Computed values

LaLuO₃ (No. 156), +0.75% uniaxial strain along [11-20] by PBEsol -> lowest optical phonon frequency at Γ (imaginary shown as negative) 99.84 cm⁻¹